Computed values

* single Zn adatom on Si(100)-(2×1), with one OH and one H on each dimer, and every OH on the same side of the row: r2SCAN+rVV10 (remark: this method missed its lab check on metal adatoms) adsorption energy from the free atom, in one structure with a surface group's bond to H opened -1.008 eV